{"formula": "clean Co(0001)", "case": "ordered monolayer of the thiol C12H10S (R-SH → RS* + ½ H2, R = biphenyl-4-yl), Γ = 4.76 molecules nm⁻², 2/cell", "xc": "rev-vdW-DF2", "remark": "not checked against measurements; uncertain by about 0.2 μB", "FM slab spin moment difference, coated minus uncoated [μB per molecule]": -0.5}
{"formula": "clean Ni(111)", "case": "ordered monolayer of the amine C10H6F17N (R-NH2 → RNH2*, R = 1H,1H,2H,2H-perfluorodecyl), Γ = 2.75 molecules nm⁻², 1/cell", "xc": "BEEF-vdW on rev-vdW-DF2 geometries", "remark": "not checked against measurements; uncertain by about 0.2 μB", "FM slab spin moment difference, coated minus uncoated [μB per molecule]": -0.2}